{"formula": "ordered MoTe1.5S0.5", "case": "ultrathin sheet, in-plane strain: +1.2%, biaxial", "xc": "r2SCAN+SOC", "remark": "doubtful", "ionization energy [eV]": 4.81}
{"formula": "SnSSe", "case": "sheet", "xc": "rev-vdW-DF2", "remark": "doubtful", "ionization energy [eV]": 6.20}
{"formula": "CrGeTe3", "case": "sheet", "xc": "HSEsol", "ionization energy [eV]": 5.28}
{"formula": "Bi2SnTe4", "case": "ultrathin sheet", "xc": "r2SCAN+SOC", "ionization energy [eV]": 5.23}